Within PBE0-D3(BJ), gaseous SnH2F2 is found to have a dipole moment of 3.46 D, a HOMO energy of -9.89 eV, a computed HOMO-LUMO gap of 8.82 eV, a zero-point energy of 45.9 kJ/mol, a standard entropy at 298 K of 292 J/(mol K) and a harmonic wavenumber of the strongest infrared band of 620 cm-1.